Calculated properties

We ran r2SCAN on LiZnIn (Pmma) and found that its magnetization M is 0.00 μ_B/atom. When LiB₂CN (Pmma) is calculated with r2SCAN+rVV10, the magnetization M is 0.00 μ_B/atom.